Calculated properties

[r2SCAN] BiNbO4 (Cmc2_1): calculated V(∂E_g^dir/∂V) = 0.47 eV, incompressibility K = 70.7 GPa
[r2SCAN] BaAg2MgV2O8 (P-3): calculated V(∂E_g^dir/∂V) = 0.93 eV, incompressibility K = 90.8 GPa
[r2SCAN+U] Sr9Cr5O18 (Cmc2_1): calculated V(∂E_g^dir/∂V) = -3.65 eV, logarithmic volume derivative of the magnetic moment = 0.28, incompressibility K = 117 GPa
[r2SCAN+U] Tutton salt Cs2Ni(SO4)2·6H2O: calculated V(∂E_g^dir/∂V) = -5.08 eV, logarithmic volume derivative of the magnetic moment = -0.03, incompressibility K = 28.1 GPa
[r2SCAN] Ta2O3(SeO3)2 (P2_1/c): calculated V(∂E_g^dir/∂V) = -3.37 eV, incompressibility K = 65.1 GPa
[r2SCAN+rVV10] ZnGa2Te2Se2 (P1): calculated V(∂E_g^dir/∂V) = -3.44 eV, incompressibility K = 41.1 GPa
[r2SCAN] cubic RbPbF3: calculated V(∂E_g^dir/∂V) = 4.32 eV, incompressibility K = 45.3 GPa
[r2SCAN+rVV10] C10H14CdN8O2 (P-1): calculated V(∂E_g^dir/∂V) = 2.35 eV, incompressibility K = 12.8 GPa
[r2SCAN+U] Ba3BiFe2O8 (P-3m1): calculated V(∂E_g^dir/∂V) = -2.14 eV, logarithmic volume derivative of the magnetic moment = 0.03, incompressibility K = 85.0 GPa
[r2SCAN+U] NiTe6O13 (R-3): calculated V(∂E_g^dir/∂V) = 0.29 eV, logarithmic volume derivative of the magnetic moment = 0.01, incompressibility K = 50.6 GPa
[r2SCAN+rVV10] C23H18Ag2N12 (P1): calculated V(∂E_g^dir/∂V) = 0.30 eV, incompressibility K = 12.9 GPa
[r2SCAN] YWN3 (Ama2): calculated V(∂E_g^dir/∂V) = -0.54 eV, incompressibility K = 127 GPa
[r2SCAN+rVV10] Au2In2SeS3 (C2): calculated V(∂E_g^dir/∂V) = 2.84 eV, incompressibility K = 44.3 GPa
[r2SCAN+U] Sr2FeAsO6 (Fm-3m): calculated V(∂E_g^dir/∂V) = -4.23 eV, logarithmic volume derivative of the magnetic moment = 0.00, incompressibility K = 177 GPa
[r2SCAN+rVV10] MnSbSe2I (C2/m): calculated V(∂E_g^dir/∂V) = -1.74 eV, logarithmic volume derivative of the magnetic moment = 0.12, incompressibility K = 34.4 GPa
[r2SCAN] CaMgZn2O4 (I-42m): calculated V(∂E_g^dir/∂V) = -0.58 eV, incompressibility K = 88.6 GPa
[r2SCAN+rVV10] MgAl2Te2Se2 (P1): calculated V(∂E_g^dir/∂V) = 2.11 eV, incompressibility K = 34.6 GPa
[r2SCAN+rVV10] AgAl5Te8 (P-42m): calculated V(∂E_g^dir/∂V) = -1.62 eV, incompressibility K = 34.5 GPa
[r2SCAN+rVV10] C2HK5N4 (P4/ncc): calculated V(∂E_g^dir/∂V) = -5.02 eV, incompressibility K = 30.1 GPa
[r2SCAN+rVV10] Na2Cu(CO3)2·3H2O (P21/c): calculated V(∂E_g^dir/∂V) = 1.84 eV, logarithmic volume derivative of the magnetic moment = 0.06, incompressibility K = 37.6 GPa
[r2SCAN+rVV10] HgAl2Te4 (I-4): calculated V(∂E_g^dir/∂V) = -1.70 eV, incompressibility K = 33.6 GPa
[r2SCAN] Bi3In4S10 (P-1): calculated V(∂E_g^dir/∂V) = 0.36 eV, incompressibility K = 46.2 GPa
[r2SCAN+U] Sr5Ti5O13 (P-1): calculated V(∂E_g^dir/∂V) = -0.98 eV, logarithmic volume derivative of the magnetic moment = 0.18, incompressibility K = 131 GPa
[r2SCAN] BaNb(PO4)2 (C2/m): calculated V(∂E_g^dir/∂V) = 1.04 eV, logarithmic volume derivative of the magnetic moment = 0.13, incompressibility K = 55.0 GPa
[r2SCAN] Nb3O7F (Cm): calculated V(∂E_g^dir/∂V) = -1.26 eV, incompressibility K = 173 GPa
[r2SCAN+rVV10] BiAl2Se4 (P4/nnc): calculated V(∂E_g^dir/∂V) = -0.02 eV, incompressibility K = 24.8 GPa
[r2SCAN+U] BaCrP2O7 (P-1): calculated V(∂E_g^dir/∂V) = -0.92 eV, logarithmic volume derivative of the magnetic moment = 0.00, incompressibility K = 50.3 GPa
[r2SCAN] LiZnSb (F-43m): calculated V(∂E_g^dir/∂V) = -5.50 eV, incompressibility K = 47.4 GPa
[r2SCAN] BZT (Ba3ZnTa2O9): calculated V(∂E_g^dir/∂V) = -0.76 eV, incompressibility K = 152 GPa
[r2SCAN+rVV10] Tl5BiS4 (C2/m): calculated V(∂E_g^dir/∂V) = 0.67 eV, incompressibility K = 24.2 GPa
[r2SCAN] LuYO2(O2) (Cm): calculated V(∂E_g^dir/∂V) = -3.11 eV, incompressibility K = 164 GPa
[r2SCAN+U] La4V5Si4O22 (P-1): calculated V(∂E_g^dir/∂V) = -0.57 eV, logarithmic volume derivative of the magnetic moment = 0.11, incompressibility K = 163 GPa